Q: What does MS1 give for Ba2HgAsP in Cmc21 (remark: doubtful: it includes the strain energy of another functional's geometry)?
A: The formation energy is -0.98 eV/atom.